First-principles data

compound, space group, system, functional, remark, result
alpha-Al2O3, -, "rhodium interstitial defect, global-minimum configuration found for each charge state", DD-r2SCAN, not checked against measurements, "relaxation volume ΔV_rel of the +1 charge state, Fermi energy at the valence band edge 16.5 Å3; defect relaxation volume in charge state +1 at E_F = E_CBM 24.5 Å3"
monoclinic HfO2, -, "hafnium-site aluminum adjacent to hafnium-site tin, global-minimum configuration found for each charge state", DD-r2SCAN, not checked against measurements, "relaxation volume ΔV_rel of the -1 charge state, Fermi energy at the valence band edge -2.6 Å3; defect relaxation volume in charge state -1 at E_F = E_CBM -3.8 Å3; dΔE_f/dε for (001) in-plane biaxial strain (positive in tension), q = -1, ε_F = 0 at the VBM 208 meV/%; strain sensitivity of the charged-state formation energy at the VBM, q = -1, uniaxial tensile stress along [100], signed per unit tensile strain -18 meV/%"
hexagonal La2O3, P-3m1, "lanthanum-site hafnium adjacent to a native oxygen interstitial, global-minimum configuration found for each charge state", r2SCAN, not checked against measurements, "relaxation volume ΔV_rel of the +2 charge state, Fermi energy at the valence band edge 6.8 Å3; defect relaxation volume in charge state +2 at E_F = E_CBM 7.4 Å3"
AlN, -, "aluminum-site beryllium adjacent to aluminum-site lithium, global-minimum configuration found for each charge state", r2SCAN, the spin is unsure; not checked against measurements, "defect relaxation volume for q = 0 -0.2 Å3; rate of change of formation energy with (001) in-plane biaxial tensile strain at charge 0 -9 meV/%; dE_f/dε for uniaxial stress ∥ [100] (ε > 0 in tension, q = 0, min. over orientations) -13 meV/%; strain derivative of the defect formation energy for uniaxial stress along [100] (tensile strain positive), charge state 0, maximum over defect orientations 7 meV/%"
4H-CSi, -, "silicon-site aluminum adjacent to silicon-site vanadium, global-minimum configuration found for each charge state", DD-r2SCAN, not checked against measurements, "defect relaxation volume for q = 0 5.4 Å3; rate of change of formation energy with (001) in-plane biaxial tensile strain at charge 0 -180 meV/%; dE_f/dε for uniaxial stress ∥ [100] (ε > 0 in tension, q = 0, min. over orientations) -77 meV/%; strain derivative of the defect formation energy for uniaxial stress along [100] (tensile strain positive), charge state 0, maximum over defect orientations -69 meV/%"
monoclinic Ga2O3, -, "gallium-site beryllium adjacent to gallium-site calcium, global-minimum configuration found for each charge state", r2SCAN, not checked against measurements, "relaxation volume ΔV_rel of the -1 charge state, Fermi energy at the valence band edge 4.5 Å3; defect relaxation volume in charge state -1 at E_F = E_CBM -2.7 Å3"
ordered Hf0.5Zr0.5O2, Pc, "zirconium-site lanthanum adjacent to hafnium-site titanium, chemically ordered alloy, most stable configuration at every charge state", HSE06, the pair may not be bound; not checked against measurements, "relaxation volume ΔV_rel of the -3 charge state, Fermi energy at the valence band edge 17.2 Å3; defect relaxation volume in charge state -3 at E_F = E_CBM 12.0 Å3"
OZn, -, "zinc-site sodium adjacent to zinc-site sodium, global-minimum configuration found for each charge state", r2SCAN, the pair may not be bound; not checked against measurements, "relaxation volume ΔV_rel of the -2 charge state, Fermi energy at the valence band edge 9.0 Å3; defect relaxation volume in charge state -2 at E_F = E_CBM 5.7 Å3; dΔE_f/dε for (001) in-plane biaxial strain (positive in tension), q = -2, ε_F = 0 at the VBM -106 meV/%; lowest slope of formation energy vs. tensile strain among defect orientations, uniaxial stress along [100], charge -2, Fermi level at the valence band maximum -30 meV/%; max. dE_f/dε over orientations (uniaxial stress ∥ [100], tensile ε > 0, q = -2, E_F = E_VBM) -27 meV/%"
zinc-blende ZnSe, F-43m, "vacancy of Se next to a vacancy of Se, in its lowest form at each charge", r2SCAN, not checked against measurements, "relaxation volume ΔV_rel of the +2 charge state, Fermi energy at the valence band edge 6.5 Å3; defect relaxation volume in charge state +2 at E_F = E_CBM 27.5 Å3; minimum dE_f/dε over defect orientations for biaxial tensile strain in the (001) plane, q = +2, E_F at the VBM -65 meV/%; (dE_f/dε_∥)_max over orientations, (001) biaxial strain, tension positive, q = +2, E_F = E_VBM 19 meV/%; lowest slope of formation energy vs. tensile strain among defect orientations, uniaxial stress along [110], charge +2, Fermi level at the valence band maximum -34 meV/%; max. dE_f/dε over orientations (uniaxial stress ∥ [110], tensile ε > 0, q = +2, E_F = E_VBM) 46 meV/%"
BN, F-43m, "S on N's site next to S on N's site, in its lowest form at each charge", DD-r2SCAN, not checked against measurements, "defect relaxation volume for q = 0 21.6 Å3; minimum dE_f/dε over defect orientations for biaxial tensile strain in the (001) plane, charge state 0 -908 meV/%; (dE_f/dε_∥)_max over orientations, (001) biaxial strain, tension positive, q = 0 -838 meV/%; dE_f/dε for uniaxial stress ∥ [110] (ε > 0 in tension, q = 0, min. over orientations) -473 meV/%; strain derivative of the defect formation energy for uniaxial stress along [110] (tensile strain positive), charge state 0, maximum over defect orientations -373 meV/%"
Ni2Si, Pnma, "boron hopping between interstitial positions, highest saddle point on the [010] migration path, B adjacent to 4 Ni and 2 Si", r2SCAN, "rough, from a coarse k-mesh", trace of the relaxation volume tensor 10.7 Å3
α-quartz SiO2, P3221, "S on O's site next to Zr on Si's site, in its lowest form at each charge", DD-r2SCAN, not checked against measurements, "relaxation volume ΔV_rel of the +1 charge state, Fermi energy at the valence band edge 27.6 Å3; defect relaxation volume in charge state +1 at E_F = E_CBM 48.3 Å3"